DFT results

| Crystal | Symmetry | Method | Colour CIELAB (L*) | Colour CIELAB (a*) | Colour CIELAB (b*) | Colour CIELAB (C*) |
|---|---|---|---|---|---|---|
| monoclinic CaLa5Se6 | C2/m | r2SCAN+rVV10 | 53 | -8 | 19 | 21 |
| tetragonal Ba2Ag3InAl4 | P-4m2 | DFT (r2SCAN) | 80 | 3 | 8 | 9 |
| tetragonal NiPd2Zn5 | I4/mmm | DFT (r2SCAN) | 80 | 0.00 | 4 | 4 |
| Ti9Zn2Al | P4/mmm | DFT (r2SCAN) | 79 | 2 | 3 | 3 |
| La2RuGa6 | Fm-3m | DFT (r2SCAN) | 76 | 4 | -4 | 5 |
| orthorhombic La7In3 | Immm | DFT (r2SCAN) | 83 | -1 | 3 | 3 |
| orthorhombic MgAg5 | Cmmm | DFT (r2SCAN) | 97 | -6 | 16 | 17 |
| tetragonal Cu2AuGeS4 | I-42m | DFT (r2SCAN) | 57 | -4 | 5 | 7 |
| tetragonal ZrPd12Al3 | P4/mmm | DFT (r2SCAN) | 84 | -3 | 3 | 5 |
| tetragonal FeRhIr2 | I4/mmm | DFT (r2SCAN) | 88 | -1 | -1 | 2 |
| rhombohedral As10Te3 | R-3m | r2SCAN+rVV10 | 84 | 2 | -5 | 6 |
| tetragonal TiTa | P4/nmm | DFT (r2SCAN) | 73 | 7 | 3 | 7 |